compound; symmetry; functional; result
La2Ti3O9; P63/m; r2SCAN; V/N 15.8 Å^3/atom
C₉H₁₅N₃O; P-1; r2SCAN+rVV10; E_form -0.18 eV per atom